First-principles data

AgYLa2S5 (Cmc2_1) was studied in DFT-r2SCAN, where its rms displacement at 298 K (Y, a) equals 0.090 Å, its rms displacement at 298 K (Y, b) equals 0.086 Å, its rms displacement at 298 K (Y, c) equals 0.085 Å, its rms displacement at 298 K (S, a) equals 0.109 Å, its rms displacement at 298 K (S, b) equals 0.090 Å and its rms displacement at 298 K (S, c) equals 0.097 Å.

Within DFT-r2SCAN, HgAs2O6 (P-31m) is found to have a rms displacement at 298 K (Hg, c) of 0.075 Å, a rms displacement at 298 K (Hg, perpendicular to c) of 0.093 Å, a rms displacement at 298 K (As, c) of 0.077 Å, a rms displacement at 298 K (As, perpendicular to c) of 0.061 Å, a rms displacement at 298 K (O, c) of 0.088 Å and a rms displacement at 298 K (O, perpendicular to c) of 0.078 Å.

CrBa2S3 (Pnma) was studied in r²SCAN+rVV10, where its rms displacement at 298 K (Ba, a) equals 0.107 Å, its rms displacement at 298 K (Ba, b) equals 0.100 Å, its rms displacement at 298 K (Ba, c) equals 0.102 Å, its rms displacement at 298 K (Cr, a) equals 0.102 Å, its rms displacement at 298 K (Cr, b) equals 0.096 Å and its rms displacement at 298 K (Cr, c) equals 0.103 Å.

Within r²SCAN+U, TiYO3 (Cc) is found to have a rms displacement at 298 K (O, a) of 0.075 Å, a rms displacement at 298 K (O, b) of 0.077 Å and a rms displacement at 298 K (O, c) of 0.072 Å.